DFT results

We ran B3LYP-D4/C-PCM with 12 explicit outer waters on [Au(H₂O)₄]3+ in water (square planar, singlet) and found that its Au–water bond distance (avg.) is 2.001 Å, its average number of HBs donated to the outer solvating waters is 8 and its avg. no. of H-bonds accepted from outer H₂O is 0.7.